Simulation summary

Task: estimate the SevenNet-0 (machine-learned potential) result for Li2Pd4BiAsO8 (space group P4mm).
Answer: bulk modulus B$_0$ 56 GPa